Simulation summary

| formula | space group | method | result |
|---|---|---|---|
| Sr2Bi2O2Se3 | C2/m | DFT-r2SCAN | conduction-band density-of-states effective mass 0.80 m_e; conduction-band effective DOS at room temperature 1.8e+19 cm^-3; gap to the next-higher conduction band 0.71 eV; hole effective mass 0.46 m_e; hole density-of-states effective mass 0.61 m_e; 300 K effective density of valence-band states N_V 1.2e+19 cm^-3 |
| C7H16AgN3O4 | P-1 | r2SCAN+rVV10 | conduction-band density-of-states effective mass 18 m_e; conduction-band effective DOS at room temperature 1.9e+21 cm^-3; gap to the next-higher conduction band 0.07 eV; hole effective mass 19 m_e; hole density-of-states effective mass 16 m_e; 300 K effective density of valence-band states N_V 1.6e+21 cm^-3 |
| La3PuO7 | Cmcm | DFT-r2SCAN | conduction-band density-of-states effective mass 28 m_e; conduction-band effective DOS at room temperature 3.6e+21 cm^-3; energy difference from the first conduction band to the next with the same spin 0.00 eV; hole effective mass 6.0 m_e; hole density-of-states effective mass 4.8 m_e; 300 K effective density of valence-band states N_V 2.6e+20 cm^-3 |
| SbSF | Pnma | r2SCAN+rVV10 | conduction-band density-of-states effective mass 0.70 m_e; conduction-band effective DOS at room temperature 1.5e+19 cm^-3; gap to the next-higher conduction band 0.02 eV; hole effective mass 1.4 m_e; hole density-of-states effective mass 2.5 m_e; 300 K effective density of valence-band states N_V 9.7e+19 cm^-3 |
| MgMn2Fe2(PO4)4 | Pm | r2SCAN+U | conduction-band density-of-states effective mass 3.1 m_e; conduction-band effective DOS at room temperature 1.3e+20 cm^-3; energy difference from the first conduction band to the next with the same spin 0.44 eV; hole effective mass 7.9 m_e; hole density-of-states effective mass 8.3 m_e; 300 K effective density of valence-band states N_V 6e+20 cm^-3 |
| BaGa4O7 | C2/c | DFT-r2SCAN | conduction-band density-of-states effective mass 0.38 m_e; conduction-band effective DOS at room temperature 5.8e+18 cm^-3; gap to the next-higher conduction band 2.39 eV; hole effective mass 2.5 m_e; hole density-of-states effective mass 8.1 m_e; 300 K effective density of valence-band states N_V 5.8e+20 cm^-3 |
| RaThBi2 | R-3m | r2SCAN+rVV10 | conduction-band density-of-states effective mass 0.76 m_e; conduction-band effective DOS at room temperature 1.7e+19 cm^-3; gap to the next-higher conduction band 1.42 eV; hole effective mass 0.41 m_e; hole density-of-states effective mass 0.71 m_e; 300 K effective density of valence-band states N_V 1.5e+19 cm^-3 |
| AgSnSeF | P4/nmm | DFT-r2SCAN | conduction-band density-of-states effective mass 0.81 m_e; conduction-band effective DOS at room temperature 1.8e+19 cm^-3; gap to the next-higher conduction band 0.64 eV; hole effective mass 0.57 m_e; hole density-of-states effective mass 4.6 m_e; 300 K effective density of valence-band states N_V 2.5e+20 cm^-3 |